SiC (space group P63mc), growth-type intrinsic stacking fault (I1) on (0001) / r2SCAN (remark: not checked against measurements) / fault energy per unit area: -29.1 mJ/m² / unrelaxed fault energy: -28.0 mJ/m²